When a F(O)-N(O) pair in hexagonal lanthanum sesquioxide (charge 0, on the O site with 6 La at 2.73 Å and the O site with 4 La at 2.37 to 2.45 Å) is calculated with r2SCAN (remark: such values missed their lab check, which had only other elements), the initial-state contribution to the La 3d XPS binding-energy shift from the pristine crystal, averaged over 2 atoms 2.1 Å from the defect centre is -0.23 eV, the La 3d E_B(defective) − E_B(pristine) in the initial-state picture for an atom 2.9 Å from the defect centre is 0.13 eV, the initial-state ΔE_B(La 3d), defective minus perfect crystal, for a single atom 3.5 Å from the defect centre (lower signed value of 2 site types there) is -0.25 eV, the initial-state ΔE_B(La 3d) w.r.t. perfect crystal (one atom at r = 3.5 Å from defect center, higher-valued of 2 site types at this r) is 0.03 eV, the La 3d E_B(defective) − E_B(pristine) in the initial-state picture for an atom 3.7 Å from the defect centre is -0.16 eV and the initial-state contribution to the La 3d XPS binding-energy shift from the pristine crystal, averaged over 2 atoms 4.0 Å from the defect centre is 0.07 eV.